Simulation summary

- Ir2VTi (#123): r2SCAN bulk resistivity times mean free path along the axis where the product is largest 11.1 ×10⁻¹⁶ Ω m²
- Zn2Y6Sb (#71): r2SCAN bulk resistivity times mean free path along the axis where the product is largest 68.6 ×10⁻¹⁶ Ω m²
- Ca4SiP (P4/mmm): r2SCAN bulk resistivity times mean free path along the axis where the product is largest 33.3 ×10⁻¹⁶ Ω m²
- InRu3V2 (#123): r2SCAN bulk resistivity times mean free path along the axis where the product is largest 48.6 ×10⁻¹⁶ Ω m², spin polarisation of the current 27 %
- Ga4Pt3RuY2 (#115): r2SCAN bulk resistivity times mean free path along the axis where the product is largest 27.1 ×10⁻¹⁶ Ω m²
- ZnRu2Sc3 (#164): r2SCAN bulk resistivity times mean free path along the axis where the product is largest 25.2 ×10⁻¹⁶ Ω m²
- La2CCl (R-3m): r2SCAN bulk resistivity times mean free path along the axis where the product is largest 75.7 ×10⁻¹⁶ Ω m²
- Y6PdSi2 (P-62m): r2SCAN bulk resistivity times mean free path along the axis where the product is largest 67.0 ×10⁻¹⁶ Ω m², spin polarisation of the current 25 %